Task: estimate the r²SCAN+rVV10 result for the reaction HfCp(NMe2)3 → C11H22HfN3* + H* (by C-H scission; HfCp(NMe2)3 = (cyclopentadienyl)tris(dimethylamido)hafnium) at a full inhibitor layer of HCOOH (bound by HCOOH → CHO2* + ½ H2; 6.7 per nm²) on Cu (111), bare (A = 1.48 nm² per cell) (remark: an unconfirmed saddle; the inhibitors move aside, over an unknown barrier).
Answer: C–H distance of the forming or breaking bond in the activated complex 1.47 angstrom, H–Cu distance of the forming or breaking bond in the activated complex 2.58 angstrom and C–Cu distance of the forming or breaking bond in the activated complex 3.34 angstrom

Q: What does r²SCAN+rVV10 give for the reaction Hf(NMe2)4 → C8H23HfN4* + H* (by C-H scission; Hf(NMe2)4 = tetrakis(dimethylamido)hafnium) at a full inhibitor layer of 2,2,6,6-tetramethyl-3,5-heptanedione (enol) (bound by Hthd → C11H19O2* + ½ H2; 1.9 per nm²), less one molecule per cell, on Ru (0001), bare (A = 1.57 nm² per cell)?
A: The C–H distance of the forming or breaking bond in the activated complex is 1.60 angstrom, the H–Ru distance of the forming or breaking bond in the activated complex is 1.76 angstrom and the C–Ru distance of the forming or breaking bond in the activated complex is 2.44 angstrom.

Task: estimate the r²SCAN+rVV10 result for the reaction Mo(PhEt)2 → C16H19Mo* + H* (by C-H scission; Mo(PhEt)2 = bis(ethylbenzene)molybdenum) at a full inhibitor layer of 3-hexyne (bound by hexyne → C6H9* + ½ H2; 3.4 per nm²) on W (110), bare (A = 1.48 nm² per cell).
Answer: C–H distance of the forming or breaking bond in the activated complex 1.68 angstrom, H–W distance of the forming or breaking bond in the activated complex 1.84 angstrom and C–W distance of the forming or breaking bond in the activated complex 2.56 angstrom